Formula; Space group; Case; Functional; Remark; Result
Pt2CuGa; I4/mmm; neutral Ga vacancy, 32-atom cell, from the pure elements; GGA-PBEsol; -; defect formation enthalpy ΔH_f 2.7 eV
BaMnIn3; Pm-3m; -; GGA-PBEsol; -; "C44 17.96 GPa; largest on-site spin moment 1.864 Bohr magnetons; Voigt-Reuss-Hill Poisson ratio ν_VRH 0.250; longitudinal wave speed c_L in a polycrystal 3.768 km/s; transverse sound velocity v_t of the polycrystalline aggregate 2.176 km/s; Debye temperature from elastic constants 242.3 K"
rhombohedral ZrNb2Fe9; R-3m; -; HSE06; -; largest on-site spin moment 2.775 Bohr magnetons
rhombohedral Sr2CuSi(11-20); R3m; 10.4 Å film; r2SCAN+SOC; doubtful: it includes the strain energy of another functional's geometry; surface energy γ 0.7 J/m²
ScPb2; P21/m; -; HSE06; -; D(E) averaged from about 0.4 eV below to about 0.4 eV above E_F 0.509 states/eV per atom
monoclinic Y4SiPTe2; P2/m; neutral C interstitial defect, 32-atom cell, from the pure elements; HSE06; doubtful: it includes the strain energy of another functional's geometry; defect formation enthalpy ΔH_f 2.0 eV
PbBiO2Cl; Cmcm; (110) surface, 15.3 Å film; r²SCAN; -; surface energy γ 0.4 J/m²
HfIr4Al3; P4/mmm; neutral Hf vacancy, 32-atom cell; r²SCAN; -; "mean outward NN displacement Δr around the defect -0.063 angstrom; maximum host-atom displacement 0.167 angstrom"